Calculated properties

B at the coincidence interface of Cu(111) with Ta-terminated rock-salt TaN(111), one solute atom per 0.72 nm², matched at 13:9 surface cells, rotated by 13.9°, TaN strained by -2.3% and -2.3%
functional: r2SCAN
remark: not checked against measurements; an idealized interface, with no sites tried inside the TaN; the partner has distorted; the conductor would break within itself first
free-surface segregation energy from an interstitial site in bulk Cu (negative if bound) (solute on the TaN fracture surface): -1.78 eV

B at the coincidence interface of Cu(111) with Si-terminated 3C-SiC(111), one solute atom per 0.72 nm², matched at 13:9 surface cells, rotated by 13.9°, SiC strained by -1.4% and -1.4%
functional: r2SCAN
remark: not checked against measurements; an idealized interface, with no sites tried inside the SiC; the conductor would break within itself first; includes a transfer of charge that parted faces wouldn't have
free-surface segregation energy from an interstitial site in bulk Cu (negative if bound) (solute on the SiC fracture surface): -2.30 eV